First-principles data

PBEsol run on InAlPSb (space group Pmmm), on the lattice of InGaPSb finished: mean nearest-neighbour (NN) spacing = 2.920 Å, average distance from the Al site to its 14 nearest neighbors = 3.220 Å
r2SCAN run on ZrPd5Ga (space group P4/mmm) finished: formation energy per atom = -0.76 eV per atom
PET-OMAD-S (machine-learned potential) run on CaLi (space group Pm-3m) finished: average volume per atom = 30.5 Å³ per atom
r2SCAN run on GaAl7P2As6 (space group Pm) finished: lattice parameter a = 6.887 Å, b = 3.978 Å, c-axis length = 13.19 Å, theoretical density = 3.595 g/cc, mean nearest-neighbour (NN) spacing = 2.417 Å, conventional unit-cell parameter β = 100.0 deg
r2SCAN run on AlGa4NAs4 (space group R3m) finished: average volume per atom = 20.2 Å³ per atom
SevenNet-l3i5+D3(BJ) (machine-learned potential) run on Bi2TaAsO8 (space group P2/c) finished: lowest q = 0 optical phonon frequency ν_opt (minus sign if imaginary) = 43.25 cm⁻¹
AM05 run on wurtzite AlAs (space group P6_3mc), [0001] axis strained uniaxially by +2% finished: average electron effective mass = 0.29 m_e [expt.: unstrained AlAs (zincblende, F-43m): electron mass 0.35 m_e (300 K)]
SevenNet-l3i5 (machine-learned potential) run on Fe3Si2 (space group R-3m) finished: average volume per atom = 12.6 Å³ per atom